Compound; Symmetry; System; Theory; Remark; Result
beta-Ga2O3; C2/m; interstitial Al (Al_i), charge +3, no free-carrier scattering, averaged over directions; HSE06 (partly with r2SCAN force constants) + T-matrix and Boltzmann transport; "the same calculation in r2SCAN missed its lab check on dopants that give free carriers; the defect's scattering is probably a little low"; "lattice thermal conductivity at 300 K (1e17 defects/cm³) 16.2 W/(m K); lattice thermal conductivity at 300 K (1e18 defects/cm³) 16.1 W/(m K); lattice thermal conductivity at 300 K (1e19 defects/cm³) 15.3 W/(m K); lattice thermal conductivity at 300 K (1e20 defects/cm³) 11.1 W/(m K); lattice thermal conductivity at 300 K (1e21 defects/cm³) 5.60 W/(m K)"
4H-SiC; P63mc; interstitial Ni, 4H polytype, charge +1, 1 unpaired electron, no free-carrier scattering, 1e20 defects/cm³, averaged over directions; PBEsol (partly with r2SCAN force constants) + T-matrix and Boltzmann transport; "the same calculation in r2SCAN missed its lab check on dopants that give free carriers; the defect's scattering is probably a little low; leaves out scattering by the defect's spin or reorientation; rough, as its electronic state depends on the k-points; sensitive to a small gap between the defect's levels"; "lattice thermal conductivity at 300 K (free paths limited by boundaries to 20 nm) 24.6 W/(m K); lattice thermal conductivity at 300 K (free paths limited by boundaries to 100 nm) 51.3 W/(m K); lattice thermal conductivity at 300 K (free paths limited by boundaries to 1000 nm) 84.7 W/(m K)"
cubic BAs; -; interstitial Cl (Cl_i), charge +1, no free-carrier scattering, 1e20 defects/cm³; HSE06 (partly with r2SCAN force constants) + T-matrix and Boltzmann transport; "the same calculation in r2SCAN missed its lab check on dopants that give free carriers; from a small supercell, whose images affect the defect strongly; rough, as an atom is too loosely held to be harmonic"; "lattice thermal conductivity at 300 K (free paths limited by boundaries to 20 nm) 18.3 W/(m K); lattice thermal conductivity at 300 K (free paths limited by boundaries to 100 nm) 46.6 W/(m K); lattice thermal conductivity at 300 K (free paths limited by boundaries to 1000 nm) 90.2 W/(m K)"
ZnInGaO4; R3m; Ce atom occupying a Ga lattice site (Ce_Ga), ordered model, charge +1, no free-carrier scattering, 1e20 defects/cm³; r2SCAN + T-matrix and Boltzmann transport; "this method missed its lab check on dopants that give free carriers; the defect's scattering is probably a little low; the real, disordered material conducts heat much less well"; "lattice thermal conductivity at 300 K (perpendicular to c) 20.9 W/(m K); lattice thermal conductivity at 300 K (along c) 14.8 W/(m K)"
bixbyite In2O3; Ia-3; Ir atom occupying an In lattice site (Ir_In), S6-symmetric In site, charge +1, 1 unpaired electron, no free-carrier scattering, 1e20 defects/cm³; HSE06 (partly with r2SCAN force constants) + T-matrix and Boltzmann transport; "the same calculation in r2SCAN missed its lab check on dopants that give free carriers; the defect's scattering is probably a little low; leaves out scattering by the defect's spin or reorientation"; lattice thermal conductivity at 300 K (with only the defect's force-constant change) 12.3 W/(m K)
β-Si3N4; -; interstitial P (P_i), charge +2, 1 unpaired electron, no free-carrier scattering, 1e20 defects/cm³, averaged over directions; HSE06 (partly with r2SCAN force constants) + T-matrix and Boltzmann transport; "the same calculation in r2SCAN missed its lab check on dopants that give free carriers; the defect's scattering is probably a little low; leaves out scattering by the defect's spin or reorientation; this method makes the pure crystal's conductivity far too high"; "lattice thermal conductivity at 300 K (free paths limited by boundaries to 20 nm) 19.0 W/(m K); lattice thermal conductivity at 300 K (free paths limited by boundaries to 100 nm) 38.4 W/(m K); lattice thermal conductivity at 300 K (free paths limited by boundaries to 1000 nm) 67.0 W/(m K)"
rutile SnO2; P42/mnm; Cr on Sn's site, neutral, 2 unpaired electrons, 1e20 defects/cm³, averaged over directions; PBEsol (partly with r2SCAN force constants) + T-matrix and Boltzmann transport; "the same calculation in r2SCAN missed its lab check; leaves out scattering by the defect's spin or reorientation; sensitive to a small gap between the defect's levels"; "lattice thermal conductivity at 300 K (with only the defect's mass change) 34.7 W/(m K); lattice thermal conductivity at 300 K (with only the defect's force-constant change) 33.5 W/(m K)"
wurtzite ZnO; P63mc; interstitial N, charge +1, 2 unpaired electrons, no free-carrier scattering, 1e20 defects/cm³, averaged over directions; HSE06 (partly with r2SCAN force constants) + T-matrix and Boltzmann transport; "the same calculation in r2SCAN missed its lab check on dopants that give free carriers; the defect's scattering is probably a little low; leaves out scattering by the defect's spin or reorientation; from a small supercell, whose images affect the defect strongly"; lattice thermal conductivity at 300 K (with only the defect's force-constant change, as if it had no mass) 41.5 W/(m K)
GaP; -; interstitial C (C_i), charge +1, 1 unpaired electron, no free-carrier scattering, 1e20 defects/cm³; r2SCAN + T-matrix and Boltzmann transport; "this method missed its lab check on dopants that give free carriers; the defect's scattering is probably a little low; leaves out scattering by the defect's spin or reorientation"; lattice thermal conductivity at 300 K (with only the defect's force-constant change, as if it had no mass) 36.3 W/(m K)
diamond (C); -; substitutional Ba (Ba_C), charge +2, 2 unpaired electrons, no free-carrier scattering, 1e20 defects/cm³; HSE06 (partly with r2SCAN force constants) + T-matrix and Boltzmann transport; "the same calculation in r2SCAN missed its lab check on dopants that give free carriers; leaves out scattering by the defect's spin or reorientation; from a small supercell, whose images affect the defect strongly"; "lattice thermal conductivity at 300 K (with only the defect's mass change) 549 W/(m K); lattice thermal conductivity at 300 K (with only the defect's force-constant change) 536 W/(m K)"
AlSb; F-43m; Hf on Al's site, charge +1, no free-carrier scattering, 1e20 defects/cm³; r2SCAN + T-matrix and Boltzmann transport; "this method missed its lab check on dopants that give free carriers; the defect's scattering is probably a little low"; lattice thermal conductivity at 300 K (with only the defect's force-constant change) 27.0 W/(m K)
MgO; Fm-3m; Pd on Mg's site, neutral, 2 unpaired electrons, 1e20 defects/cm³; HSE06 (partly with r2SCAN force constants) + T-matrix and Boltzmann transport; "the same calculation in r2SCAN missed its lab check; leaves out scattering by the defect's spin or reorientation"; "lattice thermal conductivity at 300 K (free paths limited by boundaries to 20 nm) 17.2 W/(m K); lattice thermal conductivity at 300 K (free paths limited by boundaries to 100 nm) 26.1 W/(m K); lattice thermal conductivity at 300 K (free paths limited by boundaries to 1000 nm) 34.1 W/(m K)"